KCuSe (P6_3/mmc, #194), (11-20) facet, thickness t = 6.2 Å / HSE06 / ionization potential 4.89 eV
CuC2NH2Br (P-1, #2), nanosheet, thickness 1 layer / r2SCAN+D3(BJ) / ionization potential 4.56 eV
Cs2MgI4 (I4/mmm, #139), (100) facet, thickness t = 8.7 Å / TASK / ionization potential 5.23 eV
tungsten(IV) telluride (P-6m2, #187), nanosheet, layer count 3 / r2SCAN (remark: doubtful) / ionization potential 4.84 eV
Ba4SiCl4 (C2/m, #12), (110) facet, thickness t = 13.2 Å / PBEsol / ionization potential 2.78 eV
wolframite InTaO4 (P2/c), (001) surface, 10.3 Å film / TPSS / ionization potential 6.73 eV
MgCdS2 (R3m), (11-20) surface, 8.1 Å film / HISS / ionization potential 7.15 eV
CaTl2Br4 (C2/m), (100) surface, 18.3 Å film / r2SCAN+SOC / ionization potential 6.45 eV
Rb2CuAuCl6 (I4/mmm), (100) surface, 10.5 Å film / LDA / ionization potential 6.08 eV
HgGa2Se2, (010) film, about 9 Å thick ({11-20} on the underlying hexagonal axes), with Te for the outermost Se / LDA / ionization potential 4.87 eV
NaLuO2 (R-3m, #166), (10-10) facet, thickness t = 9.5 Å / HSE06 / ionization potential 3.59 eV
Bi2O2S (Pnnm), (001) surface, 9.5 Å film / LDA / ionization potential 4.98 eV